Calculated properties

NaH (sodium hydride) (Fm-3m) was studied in r2SCAN+D3(BJ), where its calculated band gap equals 4.41 eV. Within DFT-r2SCAN, AuInSb (P3m1) is found to have a lattice constant a of 4.100 Å and a lattice constant c of 5.092 Å. Within HSE06+D3(BJ), In6TeS2Se3 (Cm) is found to have a calculated widest gap near the Fermi level of 1.266 eV and a calculated gap between filled and empty levels of 1.266 eV. Within r2SCAN+SOC, the (110) surface of TiPtCuAl (F-43m) (8.6 Å film) is found to have a calculated band gap of 0.00 eV. Within r2SCAN+SOC, a (100)-oriented Ba2CuN2 surface (I4/mmm) (4.0 Å thin film) is found to have a work function of 1.49 eV. Within DFT-r2SCAN, the (110) surface of V4Ru3Co (P4/mmm) (10.5 Å film) (remark: doubtful) is found to have a work function of 4.51 eV. Within DFT-r2SCAN, the (100) surface of CeOsSi3 (I4mm) (8.3 Å film) is found to have a density of states within about 0.2 eV of the Fermi level of 0.934 states/eV per atom. The point defect Fe_Al (11-fold site) in delta-Pd2Al3 (1 of 18 replaced) was studied in DFT-HSE06, where its density of states within about 0.4 eV of the Fermi level equals 0.237 states/eV per atom, its spin polarisation near the Fermi level equals -6.94 %, its net spin moment of the cell equals 3.953 μB and its largest spin moment on one atom equals 3.651 μB. A 2D sheet of SiTe2 (silicon ditelluride) was studied in DFT-PBEsol, where its electron affinity equals 3.88 eV. CsRb3Cu2As2 (Pm) was studied in PET-OMat-S (machine-learned potential), where its bulk modulus equals 17 GPa. Within DFT-r2SCAN, InGa2P3 (Pm) is found to have a lattice constant a of 6.879 Å, a lattice constant b of 3.954 Å and a lattice constant c of 9.708 Å. Fe6GeSi (P4/mmm) was studied in OFR2, where its density of states within about 0.4 eV of the Fermi level equals 0.721 states/eV per atom, its spin polarisation near the Fermi level equals -41.90 % and its largest spin moment on one atom equals 2.193 μB. The point defect S_N (site 1 of 4) in HfTi5N4O6 (Cm) (1 of 12 replaced) was studied in DFT-r2SCAN, where its lattice constant a equals 9.940 Å, its lattice constant b equals 3.921 Å, its lattice constant c equals 9.941 Å, its mean distance from the doped site to its 4 nearest neighbours equals 2.405 Å and its change in volume per atom equals 2.097 %. A neutral Pb vacancy (4-fold site) in PbZnS2 (P3m1) (32-atom cell) was studied in DD-RSH-CAM (remark: doubtful: the moment doesn't fit the electron count, so bands are partly filled on this k-mesh), where its calculated widest gap near the Fermi level equals 0.879 eV, its calculated gap between filled and empty levels equals 0.000 eV, its net spin moment of the cell equals 1.5 μB and its largest spin moment on one atom equals 0.176 μB. The point defect Cd_Ga (site 2 of 2) in In2Ga3P5 (C2) (11.1% Cd-doped) was studied in DFT-r2SCAN, where its lattice constant a equals 12.69 Å, its lattice constant b equals 5.638 Å, its lattice constant c equals 8.969 Å, its mean distance from the doped site to its 4 nearest neighbours equals 2.528 Å and its change in volume per atom equals 1.443 %. Within DFT-r2SCAN, a (001)-oriented SrIrIn2 surface (Cmcm) (12.1 Å thin film) is found to have a work function of 3.82 eV.